DFT results

Task: estimate the rigid-ion Morse (force field) result for quartz (SiO2) (space group P3_121) (-0.75% biaxial strain in the (0001) plane).
Answer: E(ε) − E(0) 0.424 meV per atom and average in-plane stress (tensile positive) -0.719 GPa

Task: estimate the GFN1-xTB (tight binding) result for tetragonal CoNiSi4 (space group P4/nmm) (+1.8% shear strain between [001] and [100]).
Answer: E(ε) − E(0) 0.285 meV per atom and shear stress τ 0.505 GPa

Q: What does r2SCAN+D3(BJ) give for RuO4 (space group C2/c) (+1.6% uniaxial strain along [001])?
A: The E(ε) − E(0) is 0.090 meV per atom and the axial stress under uniaxial loading (tensile positive) is 0.383 GPa.

Task: estimate the GGA-PBEsol result for chalcopyrite CuGaSe2 (space group I-42d) (+0.5% uniaxial strain along [110]).
Answer: E(ε) − E(0) 0.141 meV per atom and axial stress under uniaxial loading (tensile positive) 0.423 GPa

Task: estimate the PET-OMat-S+D3(BJ) (machine-learned potential) result for Li3VO4 (space group Pmn21) (+1.5% biaxial strain in the (001) plane, other dimensions held).
Answer: E(ε) − E(0) 2.513 meV per atom and average in-plane stress (tensile positive) 2.474 GPa

Task: estimate the GFN1-xTB (tight binding) result for rhombohedral SnPbSi6 (space group R3m) (-0.5% biaxial strain in the (0001) plane).
Answer: E(ε) − E(0) 0.458 meV per atom and average in-plane stress (tensile positive) -0.634 GPa

Task: estimate the GGA-PBE result for SnSi7 (space group Pm) (-1.5% biaxial strain in the (001) plane).
Answer: E(ε) − E(0) 4.602 meV per atom and average in-plane stress (tensile positive) -2.276 GPa

Q: What does GFN1-xTB (tight binding) give for trigonal Ge5Si (space group P3m1) (-2% biaxial strain in the (0001) plane)?
A: The E(ε) − E(0) is 9.235 meV per atom and the average in-plane stress (tensile positive) is -3.139 GPa.

Q: What does GFN1-xTB (tight binding) give for B3 AlP (+3% uniaxial strain along [001], other dimensions held)?
A: The E(ε) − E(0) is 5.919 meV per atom and the axial stress under uniaxial loading (tensile positive) is 2.915 GPa.

Task: estimate the DFT-LDA result for In4Sb3P (space group P-43m) (+0.75% uniaxial strain along [110]).
Answer: E(ε) − E(0) 0.316 meV per atom and axial stress under uniaxial loading (tensile positive) 0.453 GPa

Task: estimate the r²SCAN result for hexagonal Na3Cl2Br (space group P-6m2) (+3% biaxial strain in the (0001) plane).
Answer: E(ε) − E(0) 6.149 meV per atom and average in-plane stress (tensile positive) 1.644 GPa

Task: estimate the DFT-LDA result for monoclinic GeBiSbTe4 (space group P2) (+1.2% biaxial strain in the (001) plane).
Answer: E(ε) − E(0) 1.476 meV per atom and average in-plane stress (tensile positive) 0.586 GPa

Q: What does SevenNet-l3i5 (machine-learned potential) give for GeSn4 (space group R-3m) (-1.2% uniaxial strain along [010])?
A: The E(ε) − E(0) is 0.391 meV per atom and the axial stress under uniaxial loading (tensile positive) is -0.313 GPa.

Task: estimate the PET-OMat-S (machine-learned potential) result for a freestanding sheet of Hf2VSe6 (-1% biaxial strain in its plane).
Answer: E(ε) − E(0) 1.732 meV per atom and average in-plane stress σ2D (+ tensile, − compressive) -0.724 N/m

Q: What does MEAM (force field) give for cubic MnFe (space group Pm-3m) (+3% uniaxial strain along [111], other dimensions held)?
A: The E(ε) − E(0) is 9.201 meV per atom and the axial stress under uniaxial loading (tensile positive) is 7.834 GPa.

Task: estimate the GGA-PBE result for InN (+3% biaxial strain in the (0001) plane, other dimensions held).
Answer: E(ε) − E(0) 23.69 meV per atom and average in-plane stress (tensile positive) 7.589 GPa